Task: estimate the r²SCAN result for Ca5 In2 P6 [Pbam, #55].
Answer: elastic constant (C44) 34.9 GPa, elastic constant (C55) 27.7 GPa and elastic constant (C66) 40.8 GPa

Task: estimate the r²SCAN result for CaLa6Mg [C2/m].
Answer: elastic constant (C46) -1.2 GPa

Task: estimate the r2SCAN+rVV10 result for Ba3GaBi [C2/m].
Answer: elastic constant (C46) -4.1 GPa

Q: What does r²SCAN give for C6 Hf1 Ti5 [C2/m, #12]?
A: The elastic constant (C44) is 192 GPa, the elastic constant (C55) is 191 GPa, the elastic constant (C66) is 186 GPa, the elastic constant (C15) is -5.9 GPa, the elastic constant (C25) is 4.5 GPa and the elastic constant (C35) is 1.1 GPa.

Q: What does r²SCAN give for Ga7 Pt2 Sc1 [I4/mmm, #139]?
A: The elastic constant (C11) is 177 GPa, the elastic constant (C12) is 49.8 GPa, the elastic constant (C13) is 89.9 GPa, the elastic constant (C33) is 176 GPa, the elastic constant (C44) is 50.5 GPa and the elastic constant (C66) is 32.0 GPa.

Q: What does r²SCAN give for Ni8Pt2Si [C2/m]?
A: The elastic constant (C46) is 1.4 GPa.

Q: What does r²SCAN give for O7 Os1 Pr3 [Cmcm, #63]?
A: The elastic constant (C44) is 57.2 GPa, the elastic constant (C55) is 86.1 GPa and the elastic constant (C66) is 75.2 GPa.

Q: What does r²SCAN give for Pd1 Sr1 Zn2 [R3m, #160]?
A: The elastic constant (C11) is 115 GPa, the elastic constant (C12) is 63.4 GPa, the elastic constant (C13) is 21.1 GPa, the elastic constant (C33) is 77.8 GPa, the elastic constant (C44) is 11.9 GPa and the elastic constant (C14) is 1.3 GPa.

Q: What does r2SCAN+rVV10 give for C13H18N4S [P-1, #2]?
A: The elastic constant (C45) is 0.3 GPa, the elastic constant (C46) is 0.8 GPa and the elastic constant (C56) is -0.5 GPa.

Q: What does r²SCAN give for V6W5Mo [Immm]?
A: The elastic constant (C11) is 333 GPa, the elastic constant (C12) is 187 GPa, the elastic constant (C13) is 244 GPa, the elastic constant (C22) is 393 GPa, the elastic constant (C23) is 186 GPa and the elastic constant (C33) is 331 GPa.

Task: estimate the r²SCAN result for Al2 Ba3 Pd4 [C2/m, #12].
Answer: elastic constant (C46) 4.0 GPa

Q: What does r2SCAN+rVV10 give for Cd2 Hg1 Se3 [Cc, #9]?
A: The elastic constant (C11) is 76.9 GPa, the elastic constant (C12) is 44.3 GPa, the elastic constant (C13) is 40.0 GPa, the elastic constant (C22) is 77.1 GPa, the elastic constant (C23) is 40.0 GPa and the elastic constant (C33) is 81.8 GPa.

Task: estimate the r²SCAN result for P1 Sb2 Ti6 [P-62m, #189].
Answer: elastic constant (C11) 212 GPa, elastic constant (C12) 105 GPa, elastic constant (C13) 91.3 GPa, elastic constant (C33) 185 GPa and elastic constant (C44) 75.1 GPa

Q: What does r²SCAN give for Ca2 Cu1 [C2/m, #12]?
A: The elastic constant (C44) is 17.5 GPa, the elastic constant (C55) is 15.5 GPa, the elastic constant (C66) is 8.0 GPa, the elastic constant (C15) is 1.4 GPa, the elastic constant (C25) is -0.6 GPa and the elastic constant (C35) is -2.0 GPa.

Q: What does r²SCAN give for Nb3 S5 [P1, #1]?
A: The elastic constant (C11) is 212 GPa, the elastic constant (C12) is 45.3 GPa, the elastic constant (C13) is 54.5 GPa, the elastic constant (C22) is 142 GPa, the elastic constant (C23) is 46.8 GPa and the elastic constant (C33) is 185 GPa.

Task: estimate the r²SCAN result for Mg4 Zr3 [I4/mmm, #139].
Answer: elastic constant (C11) 120 GPa, elastic constant (C12) 19.8 GPa, elastic constant (C13) 48.6 GPa, elastic constant (C33) 70.2 GPa, elastic constant (C44) 60.3 GPa and elastic constant (C66) 16.1 GPa

Q: What does r²SCAN give for Co2 Fe5 [C2/m, #12]?
A: The elastic constant (C46) is 0.6 GPa.

Q: What does r²SCAN give for orthorhombic TlNO3?
A: The elastic constant (C44) is 7.5 GPa, the elastic constant (C55) is 16.3 GPa and the elastic constant (C66) is 8.6 GPa.

Task: estimate the r²SCAN result for Cu2 Sc3 Zn3 [P-62m, #189].
Answer: elastic constant (C11) 141 GPa, elastic constant (C12) 59.7 GPa, elastic constant (C13) 70.3 GPa, elastic constant (C33) 112 GPa and elastic constant (C44) 46.4 GPa

Task: estimate the r2SCAN+rVV10 result for Au1 Sc1 Te2 [P2_1/c, #14].
Answer: elastic constant (C46) -10.0 GPa

Q: What does r2SCAN+rVV10 give for C6H18O8P2Zn [C2/c, #15]?
A: The elastic constant (C44) is 13.3 GPa, the elastic constant (C55) is 28.9 GPa, the elastic constant (C66) is 4.0 GPa, the elastic constant (C15) is 11.4 GPa, the elastic constant (C25) is 4.0 GPa and the elastic constant (C35) is 30.0 GPa.

Q: What does r²SCAN give for Ba2 Ca4 Sr5 [C2/m, #12]?
A: The elastic constant (C11) is 27.2 GPa, the elastic constant (C12) is -0.3 GPa, the elastic constant (C13) is 7.2 GPa, the elastic constant (C22) is 27.0 GPa, the elastic constant (C23) is 7.7 GPa and the elastic constant (C33) is 20.9 GPa.

Task: estimate the r²SCAN result for La2ZnGa2 [C2/m].
Answer: elastic constant (C44) 52.1 GPa, elastic constant (C55) 18.6 GPa, elastic constant (C66) 36.0 GPa, elastic constant (C15) -8.0 GPa, elastic constant (C25) 6.6 GPa and elastic constant (C35) 5.1 GPa

Q: What does r²SCAN give for B3 Ni7 [P6_3mc, #186]?
A: The elastic constant (C11) is 347 GPa, the elastic constant (C12) is 189 GPa, the elastic constant (C13) is 208 GPa, the elastic constant (C33) is 296 GPa and the elastic constant (C44) is 85.0 GPa.

Task: estimate the r²SCAN result for La2 Mo1 O10 Se2 [P-1, #2].
Answer: elastic constant (C24) -7.2 GPa, elastic constant (C25) -2.2 GPa, elastic constant (C26) 9.1 GPa, elastic constant (C34) 3.5 GPa, elastic constant (C35) -8.1 GPa and elastic constant (C36) 2.7 GPa

Q: What does r2SCAN+U give for NiVO4 [Imma]?
A: The elastic constant (C44) is 36.7 GPa, the elastic constant (C55) is 70.5 GPa and the elastic constant (C66) is 125 GPa.

Q: What does r2SCAN+rVV10 give for Bi1 Y2 [I4/mmm, #139]?
A: The elastic constant (C11) is 83.9 GPa, the elastic constant (C12) is 38.0 GPa, the elastic constant (C13) is 34.4 GPa, the elastic constant (C33) is 130 GPa, the elastic constant (C44) is 30.0 GPa and the elastic constant (C66) is 48.0 GPa.

Q: What does r2SCAN+rVV10 give for C6H6NBr [P2_1/m, #11]?
A: The elastic constant (C44) is 2.3 GPa, the elastic constant (C55) is 4.9 GPa, the elastic constant (C66) is 1.5 GPa, the elastic constant (C15) is 1.3 GPa, the elastic constant (C25) is -2.4 GPa and the elastic constant (C35) is 4.4 GPa.

Q: What does r2SCAN+rVV10 give for C32H20N4 [P-1, #2]?
A: The elastic constant (C24) is 6.0 GPa, the elastic constant (C25) is -2.7 GPa, the elastic constant (C26) is 0.4 GPa, the elastic constant (C34) is 3.9 GPa, the elastic constant (C35) is -6.5 GPa and the elastic constant (C36) is 0.5 GPa.

Q: What does r²SCAN give for Eu1 Ni2 P2 [I4/mmm, #139]?
A: The elastic constant (C11) is 245 GPa, the elastic constant (C12) is 52.6 GPa, the elastic constant (C13) is 74.3 GPa, the elastic constant (C33) is 159 GPa, the elastic constant (C44) is 98.8 GPa and the elastic constant (C66) is 61.4 GPa.

Task: estimate the r²SCAN result for Au2 Nb2 V1 [I4/mmm, #139].
Answer: elastic constant (C11) 245 GPa, elastic constant (C12) 164 GPa, elastic constant (C13) 160 GPa, elastic constant (C33) 242 GPa, elastic constant (C44) 27.5 GPa and elastic constant (C66) 86.5 GPa

Task: estimate the r²SCAN result for Ge1 Pd5 [Cmmm, #65].
Answer: elastic constant (C44) 71.3 GPa, elastic constant (C55) 34.0 GPa and elastic constant (C66) 80.7 GPa